DFT results

DFT-PBEsol predicts that low-temperature phase MnBi [P6_3/mmc] has an average current spin polarisation with electron–phonon scattering alone of 58 %, a maximum spin polarization of the phonon-limited current over all directions of 79 %, an absolute value of the average spin polarisation of the phonon-limited current of 58 % and a phonon contribution to the resistivity at T = 300 K along the best-conducting axis of 13.15 μΩ-cm.
DFT-PBEsol gives Co2Ni [Pnma] an average current spin polarisation with electron–phonon scattering alone of 93 %, a maximum spin polarization of the phonon-limited current over all directions of 95 %, an absolute value of the average spin polarisation of the phonon-limited current of 93 % and a phonon contribution to the resistivity at T = 300 K along the best-conducting axis of 2.10 μΩ-cm.
DFT-PBEsol gives FeCo4Al [C2/m] an average current spin polarisation with electron–phonon scattering alone of 94 %, a maximum spin polarization of the phonon-limited current over all directions of 97 %, an absolute value of the average spin polarisation of the phonon-limited current of 94 % and a phonon contribution to the resistivity at T = 300 K along the best-conducting axis of 6.56 μΩ-cm.
DFT-PBEsol predicts that Fe3Co2 [R-3m] has an average current spin polarisation with electron–phonon scattering alone of 86 %, a maximum spin polarization of the phonon-limited current over all directions of 87 %, an absolute value of the average spin polarisation of the phonon-limited current of 86 % and a phonon contribution to the resistivity at T = 300 K along the best-conducting axis of 2.36 μΩ-cm.